First-principles data

r²SCAN run on trigonal La2NiPd3Ga2 (P3m1, no. 156) finished: formation energy = -0.76 eV per atom
r2SCAN+rVV10 run on monoclinic AlTeBr (C2/m, no. 12) finished: mean Bader charge (Al) = 2.12 e, mean Bader charge (Te) = -1.32 e, mean Bader charge (Br) = -0.79 e
GW (G0W0@r2SCAN) run on monoclinic Bi2MgPtO6 (P21/c, no. 14) finished: calculated least direct gap = 3.04 eV, quasiparticle weight at valence top = 0.76, quasiparticle weight at conduction bottom = 0.79, calculated band gap with spin-orbit coupling = 2.72 eV, calculated least direct gap with spin-orbit coupling = 2.86 eV
r2SCAN+rVV10 run on orthorhombic La4AsP2 (Cmcm, no. 63) finished: net magnetic moment = 0.00 μB per atom
r²SCAN run on orthorhombic LaNiRhIn (Pmma, no. 51) finished: elastic constant (C44) = 42.5 GPa, elastic constant (C55) = 2.8 GPa, elastic constant (C66) = 61.7 GPa
r²SCAN run on rhombohedral CrCo2Ni (R-3m, no. 166) finished: site moments (Co) = 1.55 μB, site moments (Ni) = 0.08 μB
r²SCAN run on Pd6Ag5Sb (Immm) finished: electrons per atom (filled shells, Pd 4d) = 9.5, band centre from the Fermi level (filled shells, Pd 4d) = -2.53 eV, electrons per atom (filled shells, Ag 4d) = 9.8, band centre from the Fermi level (filled shells, Ag 4d) = -4.34 eV, electrons per atom (filled shells, Sb 5s) = 1.5, band centre from the Fermi level (filled shells, Sb 5s) = -10.40 eV
r²SCAN run on orthorhombic YCo2B6 (Immm, no. 71) finished: calculated band gap = 0.00 eV